{"compound": "ZrTiS4", "space_group": "P21/m", "method": "DFT (PBE)", "first-shell ⟨d⟩ at the S site [angstrom]": 2.517}
{"compound": "In3Au5S4", "space_group": "C2/m", "method": "DFT (PBE)", "first-shell ⟨d⟩ at the S site [angstrom]": 2.340}
{"compound": "Mn5S8", "space_group": "C2/m", "method": "DFT (PBEsol)", "first-shell ⟨d⟩ at the S site [angstrom]": 2.269}
{"compound": "SnGeSiS6", "space_group": "Cc", "method": "r2SCAN meta-GGA", "first-shell ⟨d⟩ at the S site [angstrom]": 2.179}